Formula & Case & Theory & Remark & Result \\
\hline
N2H4 adsorbed on (321)-oriented molybdenum after prior adsorption of 2.4 C₅H₅ groups per nm² & 1.67 nm² cell & optB88-vdW//rev-vdW-DF2 & the same calculation in rev-vdW-DF2 missed its lab check on clean surfaces; the layer has a lower arrangement that the search missed & adsorption energy (negative if bound) -1.57 eV \\
Al(N(CH3)2)2(Me-amd) adsorbed on Al/Ru-terminated RuAl(110) & Me-amd: N,N'-dimethylacetamidinate & optB88-vdW//rev-vdW-DF2 & the same calculation in rev-vdW-DF2 missed its lab check & adsorption energy (negative if bound) -2.65 eV; formation energy (against Al(s), CH4(g), NH3(g) and H2(g)) 3.66 eV \\
atomic Cl adsorbed on Ni/Si-terminated NiSi(111) precovered with 2.6 H per nm² & 1.16 nm² cell & rev-vdW-DF2 & this method missed its lab check on clean surfaces; the layer rearranges into a higher form than its reference, and a lower one may exist & adsorption energy (negative if bound) -3.47 eV; change in adsorption energy from the clean surface (positive if weaker) 0.37 eV \\
CH3CH(CH3)OH adsorbed on Ir(111) precovered with 1.9 hfac per nm² & 1.61 nm² cell, hfac: hexafluoroacetylacetonate & r2SCAN+rVV10//rev-vdW-DF2 & the same calculation in rev-vdW-DF2 missed its lab check on clean surfaces & adsorption energy (negative if bound) -1.37 eV \\
adsorbed RhCl(CO)2 on Rh(111) with preadsorbed C2H5 at 5.0 per nm² & 1.01 nm² cell & r2SCAN+rVV10//rev-vdW-DF2 & the same calculation in rev-vdW-DF2 missed its lab check on clean surfaces; the layer rearranges into a higher form than its reference, and a lower one may exist; the slab's lower magnetic state isn't used & adsorption energy (negative if bound) -2.84 eV; change in adsorption energy from the clean surface (positive if weaker) 1.30 eV \\
RuCp2 adsorbed on Ru(0001) precovered with 3.8 CO per nm² & 1.59 nm² cell & r2SCAN+rVV10//rev-vdW-DF2 & the same calculation in rev-vdW-DF2 missed its lab check on clean surfaces & adsorption energy (negative if bound) -1.79 eV; change in adsorption energy from the clean surface (positive if weaker) -0.35 eV \\
SiF2 adsorbed on Mo/Si-terminated tetragonal MoSi2(110) & - & r2SCAN+rVV10//rev-vdW-DF2 & the same calculation in rev-vdW-DF2 missed its lab check & adsorption energy (negative if bound) -2.43 eV; formation energy (against HF(g), SiH4(g) and H2(g)) -3.29 eV \\
SiH2Cl2 adsorbed on Si-terminated tetragonal WSi2(112) precovered with 14.5 F per nm² & 1.24 nm² cell & rev-vdW-DF2 & this method missed its lab check on clean surfaces; the surface itself rearranges; the layer rearranges into a lower form than its reference; the layer has a lower arrangement that the search missed; may include a further rebuilding of the surface & adsorption energy (negative if bound) -0.34 eV; change in adsorption energy from the clean surface (positive if weaker) 0.04 eV \\
Si(OEt)4 adsorbed on α-cristobalite SiO2(101) with 4.9 F per nm² & coverage 0.61 per nm², intact & HSE06-D3//r2SCAN+rVV10 & not checked against measurements & adsorption energy (negative if bound) -0.71 eV \\
AlCl3* on Al/Ni-terminated NiAl(110) precovered with 3.2 CH2CHCH2/nm² & 0.94 nm² cell & RPBE//rev-vdW-DF2 & the same calculation in rev-vdW-DF2 missed its lab check on clean surfaces & adsorption energy (negative if bound) -0.27 eV; change in adsorption energy from the clean surface (positive if weaker) 0.51 eV \\
Si2Cl6* on Co/Si-terminated CoSi(100) precovered with 3.4 PF3/nm² & 1.17 nm² cell & RPBE//rev-vdW-DF2 & the same calculation in rev-vdW-DF2 missed its lab check on clean surfaces & adsorption energy (negative if bound) 1.14 eV \\
CH4 adsorbed on the bare a-HfO2 surface (a = amorphous) & coverage 0.84 per nm², intact & RPBE-D3//r2SCAN+rVV10 & not checked against measurements; one small patch, and a learned potential made the glass & adsorption energy (negative if bound) -0.27 eV \\